Calculated properties

silver gallium selenide (Cm, No. 8) by PET-OMat-S (machine-learned potential) -> ΔE relative to the I4̄2d configuration 113.8 meV per atom
silver aluminum telluride (Amm2, No. 38) by HSE06 hybrid DFT (remark: doubtful: it includes the strain energy of another functional's geometry) -> ΔE relative to the I4̄2d configuration 116.8 meV per atom
Ga₂GeTe (Aem2, No. 39) by DFT (PBEsol) -> ΔE relative to the I4̄2d configuration 17.94 meV per atom
copper aluminum disulfide (Pmn2₁, No. 31) by DFT-LDA (remark: doubtful: it includes the strain energy of another functional's geometry) -> ΔE relative to the I4̄2d configuration 92.69 meV per atom
In2SnSe (Pmn21) by HSE06 hybrid DFT (remark: doubtful: it includes the strain energy of another functional's geometry) -> ΔE relative to the I4̄2d configuration 30.30 meV per atom
zinc tin arsenide (Ama2, No. 40) by DFT (PBEsol) -> ΔE relative to the I4̄2d configuration 16.63 meV per atom
cadmium tin arsenide (Ama2, No. 40) by MS-PBEl (remark: doubtful: it includes the strain energy of another functional's geometry) -> ΔE relative to the I4̄2d configuration 32.47 meV per atom
lithium thiogallate (P4̄m2, No. 115) by HSE06 hybrid DFT (remark: doubtful: it includes the strain energy of another functional's geometry) -> ΔE relative to the I4̄2d configuration 25.18 meV per atom
zinc germanium arsenide (Pmm2, No. 25) by PET-OMAD-S (machine-learned potential) -> ΔE relative to the I4̄2d configuration 18.06 meV per atom
cadmium germanium phosphide (Amm2, No. 38) by PET-OMAD-S (machine-learned potential) -> ΔE relative to the I4̄2d configuration 111.6 meV per atom
ZnGeP2 (Pmn21) by DFT (PBEsol) -> ΔE relative to the I4̄2d configuration 60.92 meV per atom
cadmium tin phosphide (P4̄m2, No. 115) by SevenNet-0 (machine-learned potential) -> ΔE relative to the I4̄2d configuration 7.564 meV per atom